Calculated properties

a-HfO2/Re3Pd interface
functional: r2SCAN meta-GGA
remark: a learned potential made the glass
Φ_m of the separated electrode: 4.369 eV
ideal work of separation with unrelaxed surfaces: 1.785 J/m^2

a-Al2O3/crystalline MoNb interface, interfacial oxygen 2 nm⁻²
functional: r2SCAN meta-GGA
remark: a learned potential made the glass
Φ_m of the separated electrode: 4.676 eV
ideal work of separation with unrelaxed surfaces: 2.370 J/m^2

a-Al2O3/IrSr interface
functional: r2SCAN meta-GGA
remark: a learned potential made the glass
Φ_m of the separated electrode: 2.484 eV
ideal work of separation with unrelaxed surfaces: 1.644 J/m^2

a-HfO2/Be3Cu interface
functional: r2SCAN meta-GGA
remark: a learned potential made the glass
Φ_m of the separated electrode: 4.152 eV
ideal work of separation with unrelaxed surfaces: 3.104 J/m^2

a-Al2O3/Al3Hf interface
functional: r2SCAN meta-GGA
remark: a learned potential made the glass
Φ_m of the separated electrode: 4.076 eV
ideal work of separation with unrelaxed surfaces: 1.534 J/m^2

a-ZrO2/IrPt interface
functional: r2SCAN meta-GGA
remark: a learned potential made the glass
Φ_m of the separated electrode: 5.282 eV
ideal work of separation with unrelaxed surfaces: 1.658 J/m^2

a-HfSiO4/crystalline MoNbC2 interface, interfacial oxygen 2 nm⁻²
functional: r2SCAN meta-GGA
remark: a learned potential made the glass
Φ_m of the separated electrode: 5.478 eV
ideal work of separation with unrelaxed surfaces: 1.657 J/m^2

Ta3Cr on amorphous Al2O3
functional: r2SCAN meta-GGA
remark: a learned potential made the glass
Φ_m of the separated electrode: 3.836 eV
ideal work of separation with unrelaxed surfaces: 2.713 J/m^2

a-HfSiO4/crystalline NbN interface, interfacial oxygen 7 nm⁻²
functional: r2SCAN meta-GGA
remark: a learned potential made the glass
Φ_m of the separated electrode: 6.161 eV

a-ZrO2/crystalline Ni interface, interfacial oxygen 4.5 nm⁻²
functional: r2SCAN meta-GGA
remark: a learned potential made the glass
Φ_m of the separated electrode: 6.060 eV
ideal work of separation with unrelaxed surfaces: 2.448 J/m^2

a-HfO2/crystalline Mo3TaN4 interface, interfacial oxygen 7 nm⁻²
functional: r2SCAN meta-GGA
remark: a learned potential made the glass
Φ_m of the separated electrode: 6.577 eV

a-HfSiO4/largely disordered AuSr interface
functional: r2SCAN meta-GGA
remark: a learned potential made the glass
Φ_m of the separated electrode: 2.576 eV
ideal work of separation with unrelaxed surfaces: 2.314 J/m^2

a-HfO2/crystalline PtW interface, interfacial oxygen 2 nm⁻²
functional: r2SCAN meta-GGA
remark: a learned potential made the glass
Φ_m of the separated electrode: 5.421 eV
ideal work of separation with unrelaxed surfaces: 2.862 J/m^2

a-ZrO2/crystalline TaTi interface, interfacial oxygen 7 nm⁻²
functional: r2SCAN meta-GGA
remark: a learned potential made the glass
Φ_m of the separated electrode: 4.377 eV
ideal work of separation with unrelaxed surfaces: 2.764 J/m^2

a-ZrO2/IrNb interface
functional: r2SCAN meta-GGA
remark: a learned potential made the glass
Φ_m of the separated electrode: 3.930 eV
ideal work of separation with unrelaxed surfaces: 3.448 J/m^2

crystalline V3YN4 on amorphous ZrO2 with 7 O/nm² between them
functional: r2SCAN meta-GGA
remark: a learned potential made the glass
Φ_m of the separated electrode: 4.171 eV

a-ZrO2/Ba3Ti interface
functional: r2SCAN meta-GGA
remark: a learned potential made the glass
Φ_m of the separated electrode: 2.426 eV

a-Al2O3/crystalline Mo3Sc interface, interfacial oxygen 4.5 nm⁻²
functional: r2SCAN meta-GGA
remark: a learned potential made the glass
Φ_m of the separated electrode: 3.575 eV
ideal work of separation with unrelaxed surfaces: 2.722 J/m^2

a-HfO2/crystalline TiAlN2 interface, interfacial oxygen 7 nm⁻²
functional: r2SCAN meta-GGA
remark: a learned potential made the glass
Φ_m of the separated electrode: 6.354 eV

a-ZrO2/crystalline NbTaN2 interface, interfacial oxygen 4.5 nm⁻²
functional: r2SCAN meta-GGA
remark: a learned potential made the glass
Φ_m of the separated electrode: 6.362 eV

a-ZrO2/crystalline IrRe interface, interfacial oxygen 7 nm⁻²
functional: r2SCAN meta-GGA
remark: a learned potential made the glass
Φ_m of the separated electrode: 6.299 eV
ideal work of separation with unrelaxed surfaces: 1.917 J/m^2

crystalline HfVN2 on amorphous Al2O3 with 7 O/nm² between them
functional: r2SCAN meta-GGA
remark: a learned potential made the glass
Φ_m of the separated electrode: 5.582 eV

a-Al2O3/BiNi interface
functional: r2SCAN meta-GGA
remark: a learned potential made the glass
Φ_m of the separated electrode: 4.063 eV
ideal work of separation with unrelaxed surfaces: 0.130 J/m^2

a-HfO2/crystalline Hf3MoN4 interface, interfacial oxygen 4.5 nm⁻²
functional: r2SCAN meta-GGA
remark: a learned potential made the glass
Φ_m of the separated electrode: 5.433 eV